| Crystal | Space group | System | Theory | Remark | Result | expt. |
|---|---|---|---|---|---|---|
| MgVO2 | C2/m, monoclinic | -1% uniaxial strain along [100] | MGGAC | - | largest spin moment on one atom 2.522 μB | - |
| CsFeF6 | R-3m, rhombohedral | - | DFT (r2SCAN) | doubtful: two programs disagree under PBEsol | largest spin moment on one atom 2.410 μB | - |
| vanadium ditelluride | P-6m2, hexagonal | - | SOGGA | - | largest spin moment on one atom 0.932 μB | - |
| NaOsF6 | R-3, rhombohedral | - | MS0 | - | largest spin moment on one atom 2.260 μB | - |
| K2MnCl4Br2 | I4/mmm | +2.4% biaxial strain in the (001) plane, other dimensions held | hybrid DFT (HSE06) | - | largest spin moment on one atom 3.335 μB; energy relative to the unstrained cell 2.649 meV/atom; mean in-plane stress, positive in tension 0.573 GPa | - |
| MoGaOBr4 | C2, monoclinic | - | DFT (LDA) | - | largest spin moment on one atom 0.840 μB | - |
| nickel carbodiimide | R-3m, rhombohedral | -4.5% biaxial strain in the (0001) plane, other dimensions held | DFT (PBEsol) | doubtful: two programs disagree under PBEsol | largest spin moment on one atom 0.974 μB; energy relative to the unstrained cell 31.77 meV/atom; mean in-plane stress, positive in tension -13.02 GPa | - |
| CsErS2 | R-3m | - | PBEsol+SOC | - | largest spin moment on one atom 2.607 μB; largest orbital moment on one atom, in size 4.021 μB | - |
| NdSF | Cmme | - | B1WC | - | largest spin moment on one atom 2.841 μB | - |
| EuFCl | P4/nmm, tetragonal | - | PBEsol+SOC | - | largest spin moment on one atom 6.640 μB; largest orbital moment on one atom, in size 0.053 μB | - |
| Pb2Mn2S3Te | Pm, monoclinic | - | DFT (LDA) | - | largest spin moment on one atom 3.511 μB | - |
| LiFeF4 | I-4, tetragonal | - | DFT (r2SCAN) | - | largest spin moment on one atom 3.977 μB | - |
| MgFe2O3 | Immm, orthorhombic | - | DFT (r2SCAN) | - | largest spin moment on one atom 3.594 μB | - |
| VH4O2Cl2 | C2/m | - | DFT (PBEsol) | not the ground state | largest spin moment on one atom 2.304 μB | - |
| BaSrCrTaO6 | F-43m, cubic | - | WC | not the ground state | largest spin moment on one atom 2.564 μB | - |
| Sr2FeO2F2 | I4/mmm, tetragonal | -1.2% uniaxial strain along [110] | hybrid DFT (HSE06) | - | largest spin moment on one atom 3.564 μB; energy relative to the unstrained cell 1.380 meV/atom; uniaxial stress, positive in tension -2.470 GPa | - |
| Rb2MoOBr5 | I4mm, tetragonal | on the lattice of Cs2MoOBr5 | DFT (PBEsol) | - | largest spin moment on one atom 0.437 μB | - |
| TiFeO3 | R3c, rhombohedral | - | DFT (r2SCAN) | - | largest spin moment on one atom 3.563 μB | TiFeO3 (R-3): ordered moment 4 μB (for Fe, approximate, neutron diffraction) |
| InNiF6 | R-3, rhombohedral | -1.5% uniaxial strain along [0001] | DFT (r2SCAN) | - | largest spin moment on one atom 2.247 μB; energy relative to the unstrained cell 0.555 meV/atom; uniaxial stress, positive in tension -0.899 GPa | - |
| LaMnSbO6 | P312 | -3% biaxial strain in the (10-10) plane | hybrid DFT (HSE06) | - | largest spin moment on one atom 2.725 μB; energy relative to the unstrained cell 18.58 meV/atom; mean in-plane stress, positive in tension -7.675 GPa | - |
| CaMnCr4Se8 | F-43m, cubic | +1% uniaxial strain along [111], other dimensions held | r2SCAN+rVV10 | - | largest spin moment on one atom 4.484 μB | - |
| KLa2RuO6 | C2/m | - | BLYP | not the ground state | largest spin moment on one atom 1.863 μB | - |
| CsKMnF2Cl4 | I-4m2 | - | DD-r2SCANH | - | largest spin moment on one atom 3.307 μB | - |
| MgCdMn4Te6 | P3m1, trigonal | - | DFT (r2SCAN) | not the ground state | largest spin moment on one atom 4.644 μB | - |
| NiCrF6 | R-3 | on the lattice of NiMoF6 | DFT (PBEsol) | - | largest spin moment on one atom 1.758 μB | - |
| KErS2 | R-3m, rhombohedral | - | hybrid DFT (HSE06) | not the ground state | largest spin moment on one atom 2.998 μB | - |
| CsGdO2 | P6_3/mmc, hexagonal | - | r2SCAN+SOC | - | largest spin moment on one atom 6.728 μB; largest orbital moment on one atom, in size 0.002 μB | - |
| hexagonal Gd2O3 | P-3m1 | -1.2% biaxial strain in the (10-10) plane | DFT (r2SCAN) | - | largest spin moment on one atom 6.906 μB; energy relative to the unstrained cell 1.796 meV/atom; mean in-plane stress, positive in tension -1.697 GPa | - |
| GdCuO2 | P6_3/mmc, hexagonal | -3% biaxial strain in the (0001) plane | DD-r2SCANH | - | largest spin moment on one atom 6.937 μB | - |
| La2InFeO6 | R-3, rhombohedral | - | DFT (r2SCAN) | not the ground state | largest spin moment on one atom 4.052 μB | - |
| CsRb3Co2O4 | Amm2, orthorhombic | - | hybrid DFT (HSE06) | - | largest spin moment on one atom 2.445 μB | - |
| LiPr2S3H | Immm, orthorhombic | - | DFT (r2SCAN) | - | largest spin moment on one atom 2.024 μB | - |